oxygen-assisted abstraction NH₃* + O* → NH₂* + OH* on Ru(101̄5) precovered with 8.9 O per nm², lateral cell area: 1.35 nm² by RPBE//rev-vdW-DF2 (remark: the layer rearranges into a higher form than its reference, and a lower one may exist; the search may have missed a lower arrangement of the layer) => Ea relative to separately adsorbed reactants 1.10 eV, reverse activation barrier from the separately adsorbed products 1.58 eV, transition-state destabilization relative to the clean surface, both energies referenced to the gas (positive = less stable) 1.65 eV